crystal; space group; system; functional; remark; result; measured
BaMg2SbBi; P3m1; -; PBEsol+D3(BJ); -; "calculated maximum bandgap in the neighbourhood of the Fermi energy 0.735 eV; calculated energy of the lowest unoccupied state relative to the highest occupied state 0.735 eV"; -
NbNiAs(001) slab; Pnma, #62; slab thickness = 14.4 Å; r²SCAN; -; "mean NN distance 2.444 Å; z_max − z_min of the slab's atomic positions 13.09 Å; separation of the closest pair of atoms 2.305 Å"; -
Li3TaNb2Co3Al3; Imm2, #44; -; r²SCAN; -; ΔE_f -0.32 eV per atom; -
tellurium (Te); P212121, #19; -; PBEsol; -; "cell parameter a 7.205 Å; b 8.235 Å; cell length c 9.289 Å; mass density 6.151 g cm⁻³; mean NN distance 2.841 Å; separation of the closest pair of atoms 2.806 Å"; Te (hcp): density = 6240 kg/m³
ScCuGa; Pnma, #62; -; LDA; -; density of states N(E) averaged over approximately E_F ± 0.4 eV 0.606 states/eV per atom; -
Hg2Zn3STe4; Cm, #8; -; r²SCAN; -; "cell parameter a 7.550 Å; b 4.370 Å; cell length c 17.95 Å; mass density 6.455 g cm⁻³; mean NN distance 2.593 Å; average distance d_avg from S to the 4 nearest atoms 2.559 Å"; -
Pd2InAl(110) slab; P4/mmm, #123; slab thickness = 13.0 Å; HSE06; -; calculated bandgap 0.00 eV; -
HfTiNi2Si2; Pmn21; -; SevenNet-0 (machine-learned potential); -; volume per atom 14.0 A^3/atom; -
Sr3Mg2(110) slab; P4/mmm, #123; slab thickness = 11.8 Å; PBEsol; -; E_vac − E_F 2.79 eV; -
Ge6S3SeTe2; P1, #1; Sb substituting for Te (site 1 of 2), 1 out of 4; PBEsol; -; calculated energy of the lowest unoccupied state relative to the highest occupied state 0.000 eV; -
Ti6VMoC4; R3m, #160; neutral Ti monovacancy (site 1 of 2), 24-atom supercell, referenced to the pure elements; HSE06; doubtful: it includes the strain energy of another functional's geometry; formation enthalpy 4.26 eV; -
Ti4GaAlN2(11-20) slab; P-6m2, #187; slab thickness = 5.9 Å; PBEsol; -; calculated bandgap 0.00 eV; -